First-principles data

Q: What does RPBE//r²SCAN+rVV10 give for initially clean Pt(110) after adsorption of 18.4 Cl atoms per nm² (0.87 nm² cell) (remark: a rebuilt layer, which a real surface needn't reach; its electronic state is in doubt; r2SCAN+rVV10 missed its lab check on level shifts; r2SCAN+rVV10's magnetism here may be an artefact)?
A: The work function is 4.93 eV and the change in work function from the unmodified surface is -0.18 eV.

Q: What does PBEsol on rescaled r²SCAN geometries give for a freestanding 0.58-nm-diameter nanowire oriented along the [100] direction of ruthenium aluminide (Pm-3m) (6 atoms per repeat, as Al3Ru3) (remark: this method missed its lab check on elements' work functions)?
A: The work function is 4.23 eV.

Task: estimate the rev-vdW-DF2 result for an overlayer of N(CH3)2 on Al-terminated Al3Ta(110) (1.4 nm² cell) (remark: lies above a mixture of thinner and denser layers in rev-vdW-DF2).
Answer: work function (5.0 per nm²) 3.33 eV

Task: estimate the r²SCAN+rVV10 result for NiAl(110) + 17.3 F/nm² (adsorbed on the bare surface) (0.92 nm² cell) (remark: a rebuilt layer, which a real surface needn't reach; this method missed its lab check on level shifts).
Answer: work function 5.43 eV and change in work function from the unmodified surface 0.55 eV

Q: What does r²SCAN+rVV10 give for one W atom on suspended single-layer 1T-TiS2 with a closest-spaced pair of V_S, one per face (where it lands, in a periodic sheet of 46 atoms)?
A: The work function (on the atom's side) is 5.27 eV.

Task: estimate the rev-vdW-DF2 result for N/C54-TiSi2(131) (atomic adlayer, Si/Ti-terminated surface, a < b < c) (1.11 nm² cell) (remark: lies above a mixture of thinner and denser layers in rev-vdW-DF2).
Answer: work function (5.4 per nm²) 5.00 eV and mean Bader charge per adsorbate (5.4 per nm²) -1.91 e

Task: estimate the rev-vdW-DF2 result for the iridium (111) surface with adsorbed CO (1.03 nm² cell) (remark: at best metastable in rev-vdW-DF2; a forced packing, past saturation).
Answer: work function (18.4 per nm²) 6.74 eV and mean Bader charge per adsorbate (18.4 per nm²) -0.14 e

Task: estimate the r²SCAN result for an isolated 0.85 nm thick (0001) slab of ruthenium (P63/mmc) (4 atomic layers) (remark: this method missed its lab check on elements' work functions).
Answer: work function 5.00 eV

Task: estimate the rev-vdW-DF2 result for an adlayer of atomic Cl on Mo(110) (1.12 nm² cell).
Answer: work function (10.7 per nm²) 4.54 eV, mean Bader charge per adsorbate (10.7 per nm²) -0.54 e, work function (11.6 per nm²) 4.81 eV, mean Bader charge per adsorbate (11.6 per nm²) -0.51 e, work function (12.5 per nm²) 5.52 eV and mean Bader charge per adsorbate (12.5 per nm²) -0.49 e

Task: estimate the r²SCAN+rVV10 result for a fully strained (unrelaxed in-plane) epitaxial Ru layer on Ni(100) (2 monolayers).
Answer: work function 5.14 eV, shortest distance from the first layer to substrate Ni 2.58 Å, Bader charge per atom of the first layer 0.05 e, magnitude of the top layer's Hirshfeld spin moment per atom 0.12 μB and top layer's d-band centre relative to the Fermi level -1.86 eV

Task: estimate the PBEsol result for a free-standing 0.4 nm thick (111) film of Co (Fm-3m) (2 atomic layers) (remark: this method missed its lab check on elements' work functions).
Answer: work function 5.16 eV

Q: What does rev-vdW-DF2//r²SCAN+rVV10 give for initially clean Cu(100) after adsorption of 3.9 N atoms per nm² (1.01 nm² cell) (remark: r2SCAN+rVV10 missed its lab check on level shifts)?
A: The work function is 4.93 eV and the change in work function from the unmodified surface is 0.17 eV.

Task: estimate the rev-vdW-DF2 result for Cp/Ni(111) (1.32 nm² cell).
Answer: work function (3.0 per nm²) 3.60 eV and mean Bader charge per adsorbate (3.0 per nm²) -0.44 e

Task: estimate the rev-vdW-DF2//r²SCAN+rVV10 result for initially bare Ag(100), after adsorbing 9.0 Cl per nm² (1.33 nm² cell) (remark: a rebuilt layer, which a real surface needn't reach; r2SCAN+rVV10 missed its lab check on level shifts).
Answer: work function 5.95 eV and change in work function from the unmodified surface 1.42 eV

Q: What does PBEsol on rescaled r²SCAN geometries give for an isolated 0.19 nm thick (100) slab of rhodium (Fm-3m) (1 atomic layer) (remark: this method missed its lab check on elements' work functions)?
A: The work function is 5.56 eV.

Q: What does rev-vdW-DF2 give for an overlayer of NH2 on Si-terminated TaSi2(10-12) (1.53 nm² cell)?
A: The work function (0.7 per nm²) is 4.51 eV, the mean Bader charge per adsorbate (0.7 per nm²) is -0.70 e, the work function (2.0 per nm²) is 3.72 eV, the mean Bader charge per adsorbate (2.0 per nm²) is -0.72 e, the work function (3.9 per nm²) is 2.95 eV and the mean Bader charge per adsorbate (3.9 per nm²) is -0.74 e.

Q: What does rev-vdW-DF2//r²SCAN+rVV10 give for initially bare NiSi(010), in the setting Pnma, whose b is the shortest axis, after adsorbing 3.5 Br per nm² (1.13 nm² cell) (remark: a rebuilt layer, which a real surface needn't reach; the starting surface has a lower form)?
A: The work function is 5.23 eV and the change in work function from the unmodified surface is 0.36 eV.

Q: What does r²SCAN+rVV10 give for a fully strained (unrelaxed in-plane) epitaxial V layer on Pt(100) (1 monolayer)?
A: The work function is 4.16 eV, the shortest distance from the first layer to substrate Pt is 2.60 Å, the Bader charge per atom of the first layer is 0.77 e, the magnitude of the top layer's Hirshfeld spin moment per atom is 2.89 μB and the top layer's d-band centre relative to the Fermi level is 0.57 eV.

Task: estimate the rev-vdW-DF2 result for adsorbed CH3C on Si-terminated PtSi(011), with lattice axes ordered b < a < c (1.58 nm² cell).
Answer: work function (0.6 per nm²) 4.81 eV and mean Bader charge per adsorbate (0.6 per nm²) -1.29 e

Q: What does rev-vdW-DF2 give for an adlayer of CN on Al/Ir-terminated IrAl(110) (1.02 nm² cell)?
A: The work function (3.9 per nm²) is 6.17 eV, the mean Bader charge per adsorbate (3.9 per nm²) is -0.82 e, the work function (5.9 per nm²) is 6.80 eV, the mean Bader charge per adsorbate (5.9 per nm²) is -0.77 e, the work function (6.8 per nm²) is 6.84 eV and the mean Bader charge per adsorbate (6.8 per nm²) is -0.78 e.

Q: What does rev-vdW-DF2 give for an adlayer of atomic C on Co/Si-terminated CoSi2(110) (1.21 nm² cell) (remark: the surface itself rearranges; at best metastable in rev-vdW-DF2)?
A: The work function (9.1 per nm²) is 5.13 eV and the mean Bader charge per adsorbate (9.1 per nm²) is -2.05 e.

Q: What does RPBE on rescaled r²SCAN geometries give for a free-standing 1.47 nm diameter [110] nanowire of Al (Fm-3m) (30 atoms per repeat) (remark: this method missed its lab check on elements' work functions)?
A: The work function is 4.10 eV.

Task: estimate the r²SCAN+rVV10 result for one Mn atom on free-standing monolayer graphene with a V2 defect singly H-terminated at all 4 rim sites (where it lands, in a periodic sheet of 74 atoms).
Answer: work function (on the atom's side) 3.95 eV

Q: What does r²SCAN give for a freestanding 0.48-nm-diameter nanowire oriented along the [111] direction of titanium nitride (Fm-3m) (14 atoms per repeat, as Ti7N7) (remark: this method missed its lab check on elements' work functions; magnetic here, unlike the bulk, perhaps spuriously)?
A: The work function is 3.21 eV.